DFT results

crystal & case & functional & remark & result \\
\hline
oxygen vacancy (V_O) in the vicinity of the HfO₂/GaAs(110) interface & 4.2 Å into amorphous HfO₂ from interface 1, the upper GaAs(110) face against HfO₂, site bonded to 4 Hf & TASK & one site in one model; one charge is only metastable; the defect moves or rebonds away from this site; not converged with the cell's size; a lower structure may be missing; the same calculation in HSE06 missed its lab check & trap energy ET − EV for the +2/+1 transition, with respect to the GaAs valence band 2.72 eV \\
interstitial H in the near-interface region of a pseudomorphic Al₀.₂₅Ga₀.₇₅As/GaAs(001) heterostructure & 5.6 Å into the Al0.25Ga0.75As from interface 1, bonded to 1 As + 1 Ga at charge +1, bonded to 1 Al at charge -1 & r2SCAN & one site in one model; its depth differs with its charge; the same calculation in HSE06 missed its lab check & trap energy ET − EV for the +1/-1 transition, with respect to the GaAs valence band 0.45 eV \\